Computed values

| crystal | space group | case | functional | remark | effective mass of electrons [m0] | experiment |
|---|---|---|---|---|---|---|
| monoclinic ZrLi₂O₃ | C2/c | (001) biaxial strain, ε = +3% | RPBE | - | 0.84 | - |
| beta-quartz SiO₂ | - | (0001) biaxial strain, ε = -0.8% | PBEsol | - | 0.53 | SiO2 (amorphous): electron mass = 0.5 m_e (film, tunnelling effective mass, thermally grown thin oxide, Fowler-Nordheim tunnelling) |
| HfSi₂O₆ | C2 | fixed GeSi₂O₆ cell | PBE | - | 0.52 | - |
| Nb₂Se₅ | Pbam | - | r2SCAN | doubtful: the gap is so narrow that the bands may be inverted | 0.32 | - |
| ordered Cd₀.₅Zn₀.₅Se | Cm | - | PBEsol | - | 0.07 | - |
| Zr₂TiHfO₈ | I4̄2m | -1.5% [001] uniaxial strain | r2SCAN | - | 2.88 | - |
| ZrPCl | P4̄m2 | pressure: 1 GPa | LDA | - | 0.17 | - |
| defect chalcopyrite Ga₂ZnTe₄ | I4̄ | - | SCAN | - | 0.35 | - |
| ordered MoS₀.₂₅Se₁.₇₅ | Cm | pressure: 2 GPa | GFN1-xTB (tight binding) | - | 0.94 | - |
| Ge₃In₂O₆ | I4/mmm | - | AM05 | - | 0.50 | - |
| Sn₂ZnMgO₆ | R3 | - | r2SCAN | - | 0.27 | - |
| ZrHfPbBaO₆ | Pmmm | +2% [010] uniaxial strain | PBE | doubtful | 0.69 | - |
| NbPb₂AlO₆ | I4mm | Amm2-ordered, unlike-pair fraction 100% | r2SCAN | doubtful | 0.67 | - |
| SrAl2ZrO6 | Imm2 | -0.8% biaxial strain in the (001) plane | RPBE | - | 1.24 | - |
| TaNbO5 | P2/m | +0.75% shear strain between [001] and [010] | r2SCAN | doubtful | 0.72 | - |
| BiCsF₆ | R3̄ | - | RPBE | - | 1.85 | - |
| CdSnAl4O8 | C2/m | - | PBE | - | 0.79 | - |
| W₂ScCuO₈ | P2 | - | PBEsol | doubtful | 2.43 | - |
| Mo₃WSe₂Te₆ | P3m1 | - | r2SCAN+rVV10 | - | 0.78 | - |
| ordered Hf₀.₂₅Ti₀.₇₅O₂ | C222 | +2.4% [010] uniaxial strain, lateral dimensions fixed | LDA | - | 0.67 | - |
| Mo₂WS₄Se₂ | Cm | -1.5% [010] uniaxial strain | PBE+D3(BJ) | doubtful | 0.55 | - |
| SnPb₅S₄Se₂ | C2/m | +3% [010] uniaxial strain | r2SCAN | - | 0.16 | - |
| Mo₃WS₃Te₅ | Cm | - | rVV10 | - | 0.65 | - |
| RbLiTaNbO6 | R3m | - | PBEsol | - | 0.76 | - |